{"formula": "W₃Ta₂TiAl₂ intermetallic", "sg": "Pm", "xc": "DFT-HSE06", "calculated band gap [eV]": 0.00}
{"formula": "Ag₅Li₃ intermetallic", "sg": "P4/mmm", "case": "+1% biaxial strain in the (110) plane, other dimensions held", "xc": "DFT-HSE06", "calculated band gap [eV]": 0.00}
{"formula": "francium chromium selenide (FrCrSe₂)", "sg": "R3̄m", "xc": "DFT-r2SCAN", "calculated band gap [eV]": 1.15}
{"formula": "CaLa2CoBi", "sg": "Imma", "case": "+1% biaxial strain in the (001) plane", "xc": "DFT-r2SCAN", "calculated band gap [eV]": 0.00}
{"formula": "NbMoSi₂C₄", "sg": "P3m1", "xc": "r2SCAN+SOC", "calculated band gap [eV]": 0.00}
{"formula": "barium silver aluminum telluride (BaAg₂AlTe₄)", "sg": "I4̄2m", "xc": "HISS", "calculated band gap [eV]": 0.00}
{"formula": "zinc-blende aluminum arsenide", "sg": "F4̄3m", "xc": "AM05", "calculated band gap [eV]": 1.41, "experiment": "band gap 2.2 eV (0 K)"}
{"formula": "Ga₂SnGeO₇", "sg": "Cm", "xc": "mBJ", "calculated band gap [eV]": 4.20}
{"formula": "ScAuIn", "sg": "P-62m", "xc": "DFT-r2SCAN", "calculated band gap [eV]": 0.00}
{"formula": "calcium hafnium titanium oxide (Ca₂HfTiO₆)", "sg": "I4/m", "case": "at 1.5 GPa", "xc": "DFT-HSE06", "calculated band gap [eV]": 4.64}
{"formula": "SrCa₃Ru₂Ga₂ intermetallic", "sg": "Cm", "case": "+2.25% shear strain between [010] and [100]", "xc": "SG4", "calculated band gap [eV]": 0.00}
{"formula": "LiSb3O4Br2", "sg": "Amm2", "case": "+2% biaxial strain in the (100) plane", "xc": "DFT-HSE06", "calculated band gap [eV]": 2.58}
{"formula": "titanium bismuth scandium oxide (TiBi₂ScO₆)", "sg": "R3", "case": "on the lattice of TiBi2FeO6", "xc": "DFT-r2SCAN", "remark": "doubtful: a missing or small moment may come from starting with too little spin, or none", "calculated band gap [eV]": 0.00}
{"formula": "TiNb₁₁ intermetallic", "sg": "Cmmm", "case": "-1% uniaxial strain along [100]", "xc": "DFT-r2SCAN", "calculated band gap [eV]": 0.00}
{"formula": "NbZrW2C4", "sg": "P2/m", "case": "on the lattice of HfZrW2C4", "xc": "DFT-HSE06", "calculated band gap [eV]": 0.00}
{"formula": "Sc2AsBi", "sg": "P4/mmm", "xc": "DFT-HSE06", "calculated band gap [eV]": 0.00}
{"formula": "Pt₆FeIr intermetallic", "sg": "P3̄m1", "xc": "DFT-r2SCAN", "calculated band gap [eV]": 0.00}
{"formula": "yttrium scandium indium nitride (YSc₃InN₅)", "sg": "Imm2", "xc": "GW (G0W0@HSE06)", "calculated band gap [eV]": 1.64}
{"formula": "Ti6O", "sg": "P-31c", "case": "-2% biaxial strain in the (0001) plane", "xc": "PBEsol+DMFT", "calculated band gap [eV]": 0.00}
{"formula": "C15 PuNi₂", "xc": "optPBE-vdW", "calculated band gap [eV]": 0.00}
{"formula": "C7Cl5N", "sg": "Pc", "xc": "rSCAN", "calculated band gap [eV]": 3.28}
{"formula": "calcium manganese arsenide (CaMnAs)", "sg": "P4/nmm", "case": "at 4.5 GPa", "xc": "DFT-HSE06", "calculated band gap [eV]": 0.00}
{"formula": "Zr2AlB", "sg": "R-3m", "xc": "DFT-HSE06", "calculated band gap [eV]": 0.00}
{"formula": "tin titanium platinum selenide (SnTiPtSe₆)", "sg": "P312", "xc": "HSE06+D3(BJ)", "calculated band gap [eV]": 0.81}